- carbon at the coincidence interface joining Rh(111) to bcc Ta(110), lowest-energy site, 1 solute per 0.75 nm², 6:5 coincidence of surface cells, 19.5° rotation, Ta strained -0.4% and -2.4%: DFT-r2SCAN (remark: an idealized interface, with no sites tried inside the Ta) d_min(C-Ta) at the C solute 2.03 angstrom, d_min(C-Rh) at the C solute 2.35 angstrom, Bader charge of solute C -1.79 e, V_Voronoi of the C solute 10.1 Å3